[r2SCAN molecular dynamics] rearranged form of α-cristobalite SiO2(101) with NH2, recoil ejection of Si(NH2) from the surface, kick along the outward normal to the group Si(NH2) as a whole, which has 3 Si-O bonds to the surface and whose Si lies 2.35 Å below the highest atom, 1.63 nm² cell at 0 K, one trajectory after a recoil of 25.7 eV: force pulling the Si(NH2) back (at 5.1 fs) = 9.87 eV/Å, force pulling the Si(NH2) back (at 10.35 fs) = 12.17 eV/Å, force pulling the Si(NH2) back (at 16.9 fs) = 8.51 eV/Å, force pulling the Si(NH2) back (at 24.75 fs) = 4.40 eV/Å, force pulling the Si(NH2) back (at 33.48 fs) = 2.91 eV/Å, force pulling the Si(NH2) back (at 43.61 fs) = 2.31 eV/Å